Ca2CrHfO6 in P2_1/c
functional: r²SCAN+U
magnitude of ms(Cr) with SOC: 1.71 μB
net spin moment with SOC: 2.00 μB per formula unit

Rb2CoNpO6 in I4/mmm
functional: r²SCAN+U
magnitude of ms(Co) with SOC: 1.76 μB

Rb3AuF7 in P4/mbm
functional: r²SCAN
magnitude of ms(Au) with SOC: 0.41 μB

AgBiF5 in C2/c
functional: r²SCAN
magnitude of ms(Ag) with SOC: 0.48 μB